Simulation summary

Q: What does optB88-vdW give for Zn substituting for In (site 1 of 2) in In2O3 (space group Pbca) (1 in 16) (remark: doubtful: a missing or small moment may come from starting with too little spin, or none)?
A: The net spin magnetic moment per cell is 0.000 Bohr magnetons and the largest on-site spin moment is 0.000 Bohr magnetons.

Q: What does PET-OMat-S (machine-learned potential) give for a nitrogen-on-sulfur substitution in CdMgSSe (space group Pmm2, #25) (site fraction 1/8)?
A: The ΔE_sub is 2.87 eV.